Simulation summary

1. In₆Al₂N₃As₅ (R3m, rhombohedral): PET-OMat-S (machine-learned potential) formation energy 0.0 eV per atom
2. hafnium tantalum vanadium carbide (HfTaV₂C₄) (C2/m, monoclinic): PET-MAD-S 1.6 (machine-learned potential) formation energy -0.7 eV per atom
3. TiHfCr intermetallic (Imma, orthorhombic): LDA (remark: doubtful: it includes the strain energy of another functional's geometry) formation energy 0.1 eV per atom
4. Sr2IrCu (R3m): LDA (remark: doubtful: it includes the strain energy of another functional's geometry) formation energy -0.1 eV per atom
5. niobium arsenide (NbAs₂) (C2/m, monoclinic), started as C2: PBEsol formation energy -0.6 eV per atom
6. Ti2TaW6 (C2/m): PET-OMat-S (machine-learned potential) formation energy -0.1 eV per atom
7. BaBiSeS (R3m, rhombohedral): PET-OMat-S (machine-learned potential) formation energy -1.0 eV per atom
8. Y3Co2Sn4 (P-6): AM05 (remark: doubtful: it includes the strain energy of another functional's geometry) formation energy -0.6 eV per atom
9. lead niobium titanium oxide (Pb₃Nb₂TiO₉) (P3̄m1, trigonal): GAM formation energy -1.8 eV per atom
10. copper cobalt iridium telluride (Cu₄Co₃IrTe₈) (R3̄m, rhombohedral): SevenNet-l3i5 (machine-learned potential) formation energy 0.0 eV per atom
11. yttrium copper sulfide (Y₂Cu₂S) (P6̄m2, hexagonal): HSE06 formation energy -0.9 eV per atom
12. Sr3Li2Zn2As4 (P-3m1): r2SCAN formation energy -1.0 eV per atom